Calculated properties

When the (100) facet of Au₄Pd₃Y (space group #71) (9.9 Å film) is calculated with GGA-PBEsol, the surface energy is 1.5 J/m². When PbCo₁₁Si₄ (space group #221) is calculated with DFT-LDA, the density of states within about 0.4 eV of the Fermi level is 1.252 states/eV per atom, the spin polarisation near the Fermi level is -50.02 %, the elastic constant C11 is 206.1 GPa, the elastic constant C12 is 242.7 GPa, the elastic constant C44 is 71.03 GPa and the highest zone-centre vibration of the computed cell is 379.5 cm⁻¹. When Ni on the Fe site (Ni_Fe) in Pd₆FeW (space group #123) (1 in 4) is calculated with r²SCAN, the substitution energy is 0.1 eV. We ran HSE on SnSTe (space group #5) and found that its density of states within about 0.4 eV of the Fermi level is 0.178 states/eV per atom. We ran rev-vdW-DF2 on neutral Cu on the Pt site (Cu_Pt) in GaCuPt₂ (space group #139) (32-atom cell) and found that its density of states within about 0.4 eV of the Fermi level is 0.260 states/eV per atom. When the (010) facet of Ga₅PAs₃Sb (space group #44) (8.1 Å film) is calculated with HSE, the ionization energy is 5.1 eV. We ran GGA-PBEsol on Sb on the Ir site (Sb_Ir) in NiAs-type SnIr (16.7% Sb) and found that its density of states within about 0.4 eV of the Fermi level is 0.503 states/eV per atom. We ran SevenNet-0 (machine-learned potential) on the (110) facet of RhMnSb (space group #216) (10.6 Å film) and found that its surface energy is 1.3 J/m².